tetragonal palladium difluoride, temperature: 300 K by DFT-r2SCAN -> median mean free path Λ of thermal energy carriers 24 nm, median phonon group velocity (heat-carrying modes) 2.2 km s⁻¹, median phonon scattering time for heat-carrying modes 8.8 ps
VO(AsO4) in P21/c, at 300 K by r²SCAN+rVV10 -> lattice thermal conductivity κ_L 7.1 W/m-K, lattice thermal conductivity without isotope scattering 7.1 W/m-K, phonon thermal conductivity κ_ph in grains of size 100 nm 5.1 W/m-K, lattice thermal diffusivity α_L 2.9 mm²/s, constant-volume heat capacity 2.46 MJ/(m³ K), specific-heat-weighted anharmonic phonon linewidth in percent of frequency 1.5
YMnGe in No. 62 by DFT-r2SCAN -> rms atomic displacement of yttrium per Cartesian direction at 298 K 0.076 Å, rms atomic displacement of manganese per Cartesian direction at 298 K 0.086 Å, rms atomic displacement of germanium per Cartesian direction at 298 K 0.081 Å
Ag2BiAlS4 in Pmn21 by DFT-r2SCAN (remark: signs depend on the cell's orientation) -> ionic contribution to the clamped EO tensor element r51 3.77 pm/V, ionic contribution to the clamped EO tensor element r13 0.72 pm/V, ionic contribution to the clamped EO tensor element r42 0.71 pm/V, ionic contribution to the clamped EO tensor element r23 0.17 pm/V, ionic contribution to the clamped EO tensor element r33 1.89 pm/V
Zr₃O₃N₂ in No. 36 by DFT-r2SCAN (remark: without LO-TO splitting) -> highest optical phonon frequency at Γ 797 cm⁻¹
BaMgAsF in P4/nmm, at 300 K by DFT-r2SCAN -> lattice thermal conductivity along the a axis within a single 100 nm grain 4.7 W/m-K, lattice contribution to the thermal conductivity along b within one grain of size 100 nm 4.7 W/m-K, grain-interior phonon thermal conductivity parallel to c at 100 nm grain size 1.2 W/m-K
KNaTe in Pnma by r²SCAN+rVV10 -> rms atomic displacement of potassium per Cartesian direction at 0 K 0.068 Å, rms atomic displacement of sodium per Cartesian direction at 0 K 0.074 Å, rms atomic displacement of tellurium per Cartesian direction at 0 K 0.046 Å
YCu₂InO₄ in No. 164 by DFT-r2SCAN -> u_rms,∥c(Y, 298 K) 0.129 Å, root-mean-square displacement of yttrium perpendicular to the c axis at 298 K 0.060 Å, u_rms,∥c(Cu, 298 K) 0.071 Å, root-mean-square displacement of copper perpendicular to the c axis at 298 K 0.129 Å, u_rms,∥c(In, 298 K) 0.090 Å, root-mean-square displacement of indium perpendicular to the c axis at 298 K 0.070 Å